Calculations on Fe2BeSi [No. 139] with r2SCAN meta-GGA yield a net moment of 0.00 μB/atom. Calculations on KBa2SbO [No. 123] with r²SCAN+rVV10 yield a net moment of 0.00 μB/atom. Calculations on MgRuAs [No. 129] with r2SCAN meta-GGA yield a net moment of 0.00 μB/atom. Calculations on TaMoSe [P4/nmm] with r²SCAN+D4 yield a net moment of 0.00 μB/atom. Calculations on Ca2AlNbO6 [No. 148] with DFT (PBEsol) yield a net moment of 0.00 μB/atom. Calculations on MgTi3N4 [No. 221] with r2SCAN meta-GGA yield a net moment of 0.00 μB/atom. Calculations on Zr6RuAs2 [No. 189] with r2SCAN meta-GGA yield a net moment of 0.00 μB/atom. Calculations on LuPt2Au [No. 119] with r2SCAN meta-GGA yield a net moment of 0.00 μB/atom. With DFT (PBEsol), we obtain for ScAlB4 [P6/mmm] a net moment of 0.00 μB/atom. Calculations on NaZn3ScS5 [No. 160] with r2SCAN meta-GGA yield a net moment of 0.00 μB/atom. With r2SCAN meta-GGA, we obtain for RbZnH3 [No. 160] a net moment of 0.00 μB/atom. With r2SCAN meta-GGA, we obtain for Ba2Ni9B6 [R-3c] a net moment of 0.00 μB/atom.